Computed values

According to r2SCAN+rVV10, the (100) surface plane of sodium aluminum telluride (NaAlTe2) (Ibam) has a surface energy per unit area of 0.25 J/m².
According to r²SCAN, the (100) surface of HfTiNb4O8N4 (P21) has a surface energy per unit area of 1.31 J/m².
According to r2SCAN+rVV10, the Zr-Pd-Be compound ZrPd2Be3 (P6/mmm) has an E_form of -0.48 eV/atom.
According to phonons alone in r2SCAN, at 300 K, Ni3As2Se (P6_3/mmc) (spin-orbit: if heavy) has a r2SCAN electron-phonon resistivity at room temperature, SOC-corrected where applicable of 21.06 μΩ-cm and an electronic mean free path ℓ at room temperature from r²SCAN, with any spin–orbit coupling correction included of 4.6 nm.
According to r2SCAN+rVV10, Mg6As3P (Ia-3) has a net spin moment of 0.00 Bohr magnetons per atom.
According to r2SCAN+U, thallium cobalt manganese oxide (Tl2CoMnO6) (R3) has a shear modulus of 63 GPa and a Young modulus of 166 GPa.
At the r²SCAN level, the (100) surface of Sr6CBi2 (Fm-3m) shows a surface energy per unit area of 0.53 J/m².
According to r2SCAN+rVV10, the (10-14) surface plane of FeCrO2(OH)2 (R3m) (remark: may be polar) has a surface energy per unit area of 1.11 J/m².